Computed values

Q: What does r2SCAN meta-GGA give for RbAgCuVS4 (Ama2, no. 40)?
A: The energy of formation is -0.9 eV/atom.

Q: What does the study of adsorption in HSE06 (starting from r2SCAN+rVV10's structures) give for a (001)-oriented Na4CuSc2In3ZrS12 surface (P21/m, no. 11)?
A: The adsorption energy of CO by HSE06 is -0.76 eV.

Task: estimate the HSE06 hybrid DFT result for SrYMgTaO6 (Pc, no. 7).
Answer: calculated least direct gap 6.09 eV

Q: What does r2SCAN meta-GGA give for interstitial H in Mg21Ta10N30 (P-1)?
A: The volume that one added H atom takes up is 0.1 Å³ and the change of the cell's net moment with one H atom added is 0.00 μB.

Task: estimate the r2SCAN+rVV10 result for yttrium indium nitride (Y6In2N) (Fm-3m, no. 225).
Answer: elongation of the equilibrium shape 1, flatness of the equilibrium shape 1, share of the equilibrium shape on its main form of face 49 %, mean surface energy of the equilibrium shape 1.24 J/m², formation energy of a 5 nm particle -0.536 eV per atom and sphericity of the equilibrium shape 0.94

Task: estimate the r2SCAN meta-GGA result for a (311)-oriented cadmium pyrotantalate surface (Fd-3m, no. 227).
Answer: surface energy 1.5 J/m2

Task: estimate the HSE06 hybrid DFT result for RbKNa2Bi2Si2O7(CO3)2 (P1, no. 1).
Answer: calculated band gap 5.2 eV

Q: What does r2SCAN+rVV10 give for Gd3NTe3 (Pnma, no. 62)?
A: The calculated least direct gap is 0.85 eV.

Q: What does r2SCAN meta-GGA give for the (110) facet of W2NiRu intermetallic (Cmcm, no. 63) (spin-unpolarized)?
A: The surface energy is 2.8 J/m2.

Task: estimate the HSE06 hybrid DFT result for calcium scandium tantalum oxide (Ca2ScTaO6) (R3, no. 146).
Answer: calculated least direct gap 5.82 eV

Q: What does r2SCAN meta-GGA give for barium calcium oxide (BaCa2O3) (P-3m1, no. 164)?
A: The shear modulus is 58 GPa and the Young's modulus is 146 GPa.

Task: estimate the r2SCAN+rVV10 result for ZnAl2S4 (Fd-3m).
Answer: binding energy of a hydrogen-like donor 62.2 meV, orbital radius of a hydrogen-like donor 11.1 Å and static permittivity that screens a point charge 10.4